{"compound": "alpha-As2Te3", "space_group": "C2/m", "system": "Er on As's site, on the 4i site with 6 Te neighbours at a mean 2.87 Å", "method": "r2SCAN+rVV10", "remark": "this charge state isn't settled", "shortest Er–Te separation, defect charge 0 [angstrom]": 2.99, "off-center distance of the Er dopant, charge state 0 [angstrom]": 0.13}